Computed values

Crystal  Space group  Case  Functional  Remark  Calculated VBM–CBM gap [eV]  lab value
PdAgCoIn  P3m1  -  optB86b-vdW  -  0.0  -
rhombohedral Ga₂TeS  No. 166  -  revPBE  -  0.0  -
trigonal RbAgCl₂  No. 164  -  PBE+D3(BJ)  -  2.4  -
orthorhombic ZrSi₂O₆  No. 21  -2% uniaxial strain along [100]  PBE  -  5.0  -
Mn3Fe5  Im-3m  -  rSCAN  -  0.0  -
triclinic In₂Al₂SbPAs₂  No. 1  -  HSE06@PBE  -  0.8  -
InTeI  -  2D sheet, +1.5% uniaxial strain along a shortest lattice vector  HSE06@PBE  -  2.7  -
wurtzite SiGe  No. 186  -2.4% uniaxial strain along [11-20]  WC  doubtful: the gap is so narrow that the bands may be crossed or inverted  0.1  Si0.5Ge0.5 (alloy, amorphous): optical gap 1.43 eV (film, hydrogenated a-Si,Ge:H, about 50 at.% Ge, magnetron sputtered, Tauc plot)
HfNbTi2O8  Cm  +0.75% biaxial strain in the (001) plane  PBE  -  0.0  -
zinc-blende gallium nitride  -  at 6 GPa  GW (G0W0@PBE)  -  3.0  GaN (zinc blende, F-43m) at ambient pressure: band gap 3.28 eV (direct)
monoclinic HfZrTi₂Si₄  No. 6  +3% uniaxial strain along [001]  PBE  -  0.0  -
trigonal Sn₅Si₃  No. 156  +0.75% biaxial strain in the (0001) plane  LAK  -  0.0  -
cubic aluminum nitride  No. 216  -0.8% biaxial strain in the (110) plane  HSE06@PBE  -  4.6  unstrained AlN (zincblende, F-43m): band gap 5.34 eV
orthorhombic Ta₃Ti  No. 65  -  PBE  -  0.0  -
ScAgSTe  Pmm2  -  GW (G0W0@PBE)  -  0.9  -
trigonal ZnAl₂SnO₆  No. 164  +2% biaxial strain in the (0001) plane, other dimensions held  B3LYP  -  0.3  -